DFT results

When Pb3SeTe2 (Cmmm, no. 65) (at 6 GPa) is calculated with DFT-r2SCAN, the largest Pb–ligand distance in the first coordination shell is 3.732 Å and the volume change is -10.29 %. We ran DFT (LDA) on V2GaC (P63/mmc) and found that its atomic volume is 11.3 Å3/atom. We ran TM on BeSb2Si (Pmm2, no. 25) and found that its atomic volume is 24.0 Å3/atom. When Pd3Se (Cmcm, no. 63) is calculated with DFT-PBEsol, the density of states within about 0.2 eV of the Fermi energy is 0.433 states/eV per atom. When Ba2NbO4 (I4/mmm, no. 139) is calculated with BEEF-vdW, the atomic volume is 16.5 Å3/atom. We ran EAM (force field) on Fe2PtNi9 (Cmmm) (+1.5% uniaxial strain along [001]) and found that its atomic volume is 11.1 Å3/atom. When Hf4Ir3Au (Pm) is calculated with DFT-r2SCAN, the formation energy per atom is -0.91 eV per atom. When zircon-type scandium(III) phosphate (I41/amd, no. 141) (ε = +2.4% along [100], all other strain components zero) is calculated with DFT-r2SCAN, the strain energy is 4.623 meV/atom and the axial stress under uniaxial loading (tensile positive) is 6.250 GPa.